Within PBE, PbSn [F-43m] is found to have a density of states N(E) averaged over approximately E$_F$ ± 0.4 eV of 0.213 states/eV per atom.

The point defect $\mathrm{Zn_{Ni}}$ in CoNi$_3$Si$_8$ [Pm-3m, no. 221] (1 in 6) was studied in rSCAN, where its density of states N(E) averaged over approximately E$_F$ ± 0.4 eV equals 0.246 states/eV per atom.